DFT results

MACE-MPA-0 (machine-learned potential) gives MnIrCoSi (Imm2) a bulk modulus B0 of 227 GPa.
PBEsol gives cubic MoCoSi (F-43m) a bulk modulus B0 of 224 GPa.